DFT results

Formula	Space group	System	Theory	Remark	Result
gallium nitride	-	lithium-tin pair (Li_{Ga}–Sn_{Ga}), charge -1, Cs symmetry, local vibrational mode: the 5th highest of 9, in a phonon gap	DFT (r2SCAN)	its lab check passed, but had no case like this	harmonic wavenumber shift Δν for ¹⁵N-for-¹⁴N substitution at one nitrogen atom 2.04 Å from the defect's lithium -8.3 cm-1
hydroxylated α-cristobalite SiO2(101) (single silanols, 4.9 OH/nm²)	-	C atom (in C2H7GaN; bonded to 2 H, C and Ga) of the adsorbed product of the step O-GaEt2* + NH3 → O-GaEt(NH2)* + C2H6 (earlier: GaEt3 binds at O-H and loses Et as C2H6), 0.61 nm⁻² coverage	PBEsol ΔSCF on r2SCAN+rVV10 geometries	not checked against measurements; the product may have lower forms	C 1s BE shift from C bonded to 2 H, C and Ga in gaseous GaEt3 0.44 eV
Si(100)-(2×1), with one Cl on each dimer atom	-	etch step Cl(g) → Cl (on the site's own Si), with the surface's Ge-Si parted (the first reaction of Cl• near the Si-Si back bond of (*Ge)(*Si)SiCl2; once the site has reacted with 1 Cl2; Ge in place of one of the site's Si neighbours), 1.18 nm² cell	rev-vdW-DF2//r2SCAN+rVV10	not checked against measurements; includes the strain of a crowded layer; without the halogen atom's spin-orbit coupling	reactant adsorption energy (negative if bound) -0.57 eV; reaction energy from separated reactants to product -2.51 eV
GaAl3P4	P-43m	Y on Ga's site, an ordered alloy	DFT (r2SCAN)	-	Bader charge on Y for defect charge state q = 0 1.86 e
one F atom interacting with a free-standing 1H-MoS2 monolayer containing one V_S on its top face	-	-	RPBE-D3(0) on r2SCAN+rVV10 geometries	barely checked against measurements	energy released on binding the free atom at its most stable site 3.97 eV; adsorption energy referenced to ½ F2, at the deepest site -2.99 eV; ΔE_trap at the deepest site (relative to a pristine-sheet adatom, negative if trapped) -2.53 eV
monoclinic zirconia	-	nitrogen in an interstitial position (N_{i}), spin state with total moment 1 μB for defect charge 0 and 0 μB for defect charge -1, metastable form of the defect at charge 0	DD-r2SCAN	one charge is never the lowest (negative U); the host also self-traps holes; from an extrapolated curve; such barriers missed their lab check, and real ones can be far lower	hole capture barrier Eb (classical, CCD, initial charge state q = -1) 0.43 eV
In2O3 in the amorphous state	-	O atom (bonded to 4 In at 2.10 to 2.27 Å), quenched sample no. 5, free of defects	HSE06 on r2SCAN geometries	such values missed their lab check; a learned potential made the glass	¹⁷O QCC (C_Q) 3.04 MHz
bare InP(110)	-	reaction WF6 → WF5* + F* (dissociative adsorption), 1.47 nm² cell	transition-state theory on RPBE//r2SCAN+rVV10	r2SCAN+rVV10 missed its lab check on barriers	log10(rate/s⁻¹) per free site from the gas at 1 Torr, 100 °C -14.2; log10(rate/s⁻¹) per free site from the gas at 1 Torr, 200 °C -10.9; log10(rate/s⁻¹) per free site from the gas at 1 Torr, 300 °C -8.8; log10(rate/s⁻¹) per free site from the gas at 1 Torr, 400 °C -7.2